DFT results

At the SevenNet-0 (machine-learned potential) level, AsFe<sub>4</sub>P in P4mm, #99 (+1.2% biaxial strain parallel to (001)) shows a volume of 12 Å^3/atom.
According to GFN1-xTB (tight binding), a sheet of ZrTi2SnS8 (+1% biaxial strain in its plane) has a strain energy of 1.475 meV/atom and a mean in-plane stress (σ<sub>xx</sub> + σ<sub>yy</sub>)/2 (negative in compression) of 0.640 N/m.